Simulation summary

| compound | space group | case | theory | remark | minimum Cd–O interatomic distance in charge state 0 [Å] | magnitude of the Cd displacement from its lattice site for defect charge 0 [Å] | minimum Cd–O interatomic distance in charge state -2 [Å] | magnitude of the Cd displacement from its lattice site for defect charge -2 [Å] |
|---|---|---|---|---|---|---|---|---|
| α-TeO2 | P41212 | cadmium-on-tellurium substitution (CdTe) | hybrid DFT (HSE06) | this charge state isn't settled | 2.14 | 0.11 | 2.17 | 0.03 |